| Compound | System | Functional | Remark | Result |
|---|---|---|---|---|
| one added water molecule (whole or as two hydroxyls) in amorphous In-Ga-Zn oxide (In:Ga:Zn = 1:1:4) | at a site beside a void where it rests at charge 0 as two hydroxyls, with O bonded to Zn at 2.06 Å, Zn at 2.14 Å, In at 2.20 Å, and O bonded to Zn at 2.06 Å, In at 2.20 Å, Fermi level at the conduction band minimum, against water vapour | HSE | a learned potential made the glass; not checked against measurements, and a related check on crystals missed; without dispersion; one site in one model | charged-state formation energy (q = 0) -1.12 eV |
| atomic H adsorbed on Ru(0001) precovered with 3.9 C2H5 per nm² | 1.02 nm² cell | rev-vdW-DF2 | this method missed its lab check on clean surfaces | ΔE<sub>f</sub> (vs. H<sub>2</sub>(g)) -0.48 eV; weakening of adsorption relative to the clean surface (positive if weaker) 0.14 eV |